Within the study of adsorption in HSE06 (starting from r2SCAN's structures), the (111) face of orthorhombic Hf2Zn3Al [Pmm2] (remark: on one of two sides that nearly tie) is found to have an adsorption energy E_ads of H at the HSE06 level of -0.69 eV.
Within the study of adsorption in HSE06 (starting from r2SCAN's structures), the (01-12) face of rhombohedral In2Ti5N3 [R-3m] is found to have an adsorption energy E_ads of H at the HSE06 level of -0.61 eV, an adsorption energy E_ads of N at the HSE06 level of -1.28 eV and a HSE06 adsorption energy difference ΔE_H* − ΔE_N* of 0.66 eV.
The (10-11) surface of Pd3S2 [R32] was studied in the study of adsorption in HSE06 (starting from r2SCAN's structures), where its adsorption energy E_ads of H at the HSE06 level equals -0.22 eV, its adsorption energy E_ads of S at the HSE06 level equals 0.22 eV and its HSE06 adsorption energy difference ΔE_H* − ΔE_S* equals -0.44 eV.
Within the study of adsorption in HSE06 (starting from r2SCAN's structures), the (130) face of orthorhombic Sr2PtAs2 [Cmc2_1] (remark: at this coverage) is found to have an adsorption energy E_ads of H at the HSE06 level of -0.21 eV and a HSE06 adsorption energy difference ΔE_H* − ΔE_S* of 0.97 eV.